Within DFT-PBEsol, PbFe3Si2 (space group P-6m2) is found to have a formation energy per atom of 0.03 eV per atom. Within DFT-r2SCAN, Sc3InB4 (space group Pmmm) is found to have a formation energy per atom of -0.75 eV per atom. SnPdMg5 (space group P4/mmm) was studied in DFT-r2SCAN, where its formation energy per atom equals -0.34 eV per atom. Pd4CuSi3 (space group P4/mmm) was studied in PET-MAD-S 1.6 (machine-learned potential), where its formation energy per atom equals -0.30 eV per atom. CdCaCs2Br6 (space group Fm-3m) was studied in DFT-PBEsol, where its formation energy per atom equals -1.74 eV per atom. La2LuZr3Ga4 (space group C222) was studied in OFR2 (remark: doubtful: it includes the strain energy of another functional's geometry), where its formation energy per atom equals -0.46 eV per atom. Ni2Ce3O6 (space group I4/mmm) was studied in TM (remark: doubtful: it includes the strain energy of another functional's geometry), where its formation energy per atom equals -2.64 eV per atom. Al2CuPd (space group Fm-3m) was studied in DFT-r2SCAN, where its formation energy per atom equals -0.57 eV per atom.